Calculated properties

crystal, space group, theory, result, measured
K₂Mn(SO₄)₂·4H₂O, P1̄, r2SCAN+U, net spin moment 0.20 μB/atom, -
WFeSr₂O₆, P1̄, r2SCAN+U, Néel transition temperature 35 K; molecular-field ordering temperature 48 K; Curie-Weiss temperature θ_CW -35 K; energy width of the spin-wave spectrum 9.1 meV; speed of the fastest magnons 5.3 km/s; lowest magnon propagation speed 1.5 km/s, WFeSr2O6 (P21/c): Néel temperature = 40 K